Computed values

- low-density amorphous InGaZnO4 (4.75 g/cm³), O atom (bonded to 1 In, 1 Ga and 1 Zn; 2.91 Å from the defect) at interstitial H (charge -1; as a hydroxyl; nearest metals Zn at 2.4 Å, In at 2.5 Å, Zn at 2.5 Å, Zn at 2.9 Å and Ga at 3.1 Å): r²SCAN (remark: such values missed their lab check; a learned potential made the glass; metals trap two of the electrons, and in HSE06 such forms are almost never as stable as charge +1) quadrupole coupling C_Q of ¹⁷O -4.44 MHz, field-gradient asymmetry η 0.66